crystal & space group & system & functional & result \\
\hline
SrSbSe$_{2}$F & P4/nmm, #129 & Zn$_\text{i}$ defect & the study of a defect (r2SCAN+rVV10, against HSE06's band edges) & mid-gap defect formation energy in the most favourable chemical-potential limit 0.34 eV; midgap interstitial formation energy E$_{form}$ relative to the elemental phase -0.82 eV \\
4H-SiC & P63mc & Pt on Si's site & the study of a defect (r2SCAN, against HSE06's band edges) & mid-gap defect formation energy in the most favourable chemical-potential limit 5.63 eV; defect formation energy at mid-gap on the lowest-energy site under the most favorable growth conditions 5.63 eV \\
CdZn4Se4S & Imm2 & Na on Zn's site & the study of a defect (r2SCAN, against HSE06's band edges, with one trapped carrier's self-interaction removed) & mid-gap defect formation energy in the most favourable chemical-potential limit 0.63 eV \\
Ba$_{3}$Te$_{2}$O$_{9}$ & P6$_{3}$/mmc, #194 & K$_\text{Ba}$ defect & the study of a defect (r2SCAN, against HSE06's band edges, with one trapped carrier's self-interaction removed) & mid-gap defect formation energy in the most favourable chemical-potential limit 0.43 eV \\